Calculated properties

MnFe3Au2C2 (Pm, No. 6) was studied in LDA (remark: doubtful: it includes the strain energy of another functional's geometry), where its energy of mixing from Mn2AuC and Fe2AuC in the R-3m structure equals -5.785 meV/atom.